Simulation summary

DFT (LDA) gives rhombohedral WZrTe₄ [R3m] (remark: doubtful: it includes the strain energy of another functional's geometry) an E_f of -0.3 eV per atom.

DFT-HSE06 gives tetragonal Ti₃NbCN₃ [P4/mmm] an E_f of -1.5 eV per atom.

SOGGA gives tetragonal HfTiNbSn [P4mm] an E_f of -0.3 eV per atom.

optB86b-vdW gives MgSc2CSb [P4/mmm] an E_f of -0.7 eV per atom.

DFT-PBEsol gives rhombohedral Ag₃TaSSe₃ [R3m] an E_f of -0.4 eV per atom.

r²SCAN+SOC predicts that rhombohedral Ag₂Zn₃Al₃ [R32] has an E_f of 0.0 eV per atom.

rev-vdW-DF2 predicts that monoclinic Cd₂CuInSe₄ [Cm] has an E_f of -0.5 eV per atom.

DFT-r2SCAN gives monoclinic In₂Ge₂S₇ [C2/m] (remark: doubtful: it relaxed to a cell whose proportions differ from the given one's by over 8%) an E_f of -0.4 eV per atom.

MACE-MPA-0 (machine-learned potential) predicts that monoclinic ordered Cs₀.₅Na₀.₅InO [Cm] has an E_f of -1.1 eV per atom.

DFT-r2SCAN gives trigonal MgCdZn₄O₆ [P3m1] an E_f of -1.7 eV per atom.

r²SCAN+SOC gives monoclinic HgTl₂PbCl₄ [C2/m] (remark: doubtful: it includes the strain energy of another functional's geometry) an E_f of -1.0 eV per atom.

DFT-HSE06 predicts that hexagonal LaRu [P6₃/mmc] has an E_f of -0.3 eV per atom.